Calculated properties

* HfO2 (hafnium oxide) (Pca2_1), substitutional Y impurity at the Hf site next to a substitutional Ti impurity at the Hf site (YHf–TiHf), charge 0, spin 1/2, about C1 symmetry, nucleus: Hf with 7 O at 2.08 to 2.20 Å, 2.13 Å from the atom with the most spin: DD-PBE0 on HSE06 geometries (remark: a lower, rearranged state exists; the electron may be partly the host's own) atomic spin population (Voronoi partitioning) -0.007 electrons
* one Ca atom on free-standing monolayer 1H-MoSe2 with a vacancy of one Mo and three of its Se neighbours (cut from the upper face), at the transition state for passing through: r2SCAN+rVV10 (remark: the saddle is unconfirmed) height above the mid-plane of the sheet -0.48 Å, net atomic charge of Ca from Bader analysis 1.39 e, Hirshfeld-partitioned spin magnetization on Ca 0.00 μB, total magnetic moment 0.0 μB, minimum Ca–Se distance 2.73 Å, minimum Ca–Mo distance 3.19 Å
* Al(C2H5)3 adsorbed on the Al-terminated RuAl(100) surface pre-covered by 11.2 F nm⁻², slab cell with a surface area of 1.07 nm²: RPBE//rev-vdW-DF2 (remark: the same calculation in rev-vdW-DF2 missed its lab check on clean surfaces; the layer rearranges into a higher form than its reference, and a lower one may exist; it may split as it lands; it binds differently on the clean surface) weakening of adsorption relative to the clean surface (positive if weaker) 0.15 eV
* oxygen vacancy near the a-La2O3/a-HfO2 interface, site in the amorphous HfO2 film, 3.2 Å off interface 1, CN = 4 (Hf): TASK (remark: one site in one model; shallow levels aren't counted; the defect moves or rebonds away from this site; a lower structure may be missing) stable defect charge at EF − EV = 0, with EV that of a-La2O3 2 e, equilibrium charge state at EF = EC in a-La2O3 0.00 e
* Ni-Al compound NiAl (Pm-3m), substitutional vanadium impurity at the Ni site, rich limits from the elemental reference phases or the onset of spontaneous vacancy formation, neglecting secondary compound phases: PBEsol on r2SCAN geometries (remark: not checked against measurements) dissolution energy of V from bulk V (Ni-rich) 1.88 eV, dissolution energy of V from bulk V (Al-rich) 0.76 eV
* bare rutile TiO2(110), ordered monolayer of the carboxylic acid C12H24O3 (R-COOH → RCOO* + H*, R = 11-hydroxyundecyl, H* on a surface anion), packing density 3.49 molecules/nm², 2 per supercell: rev-vdW-DF2 (remark: sensitive to the slab's thickness) count of tail torsion angles in the gauche state 0 per cell, mean molecule–substrate bond count 1.5 per molecule, average length of the bonds between the molecule's oxygen and surface titanium 2.06 Å
* A-La2O3, substitutional Y impurity at the La site next to a substitutional Al impurity at the La site (YLa–AlLa), charge -1, spin 1/2, about Cs symmetry, nucleus: La with 7 O at 2.41 to 2.94 Å, 3.64 Å from the atom with the most spin, mean of 2 alike: DD-PBE0 on HSE06 geometries atomic spin population (Voronoi partitioning) 0.105 electrons
* the reaction Si3H8* → SiH3SiH2* + SiH3* on Si-terminated NiSi2(111) precovered with 7.8 CO per nm², 1.15 nm² cell: r2SCAN+rVV10//rev-vdW-DF2 (remark: the same calculation in rev-vdW-DF2 missed its lab check on clean surfaces' barriers; the surface itself rearranges; the layer rearranges into a lower form than its reference; an adsorbed state may be short-lived; the layer has a lower arrangement that the search missed; counts from the reactant's rearranged layer; the top may be too high, as its layer is in a higher form than the reactant's; the layer is metastable; only an estimate, as no saddle converged) ETS − EIS, with the adsorbed reactant as initial state 1.65 eV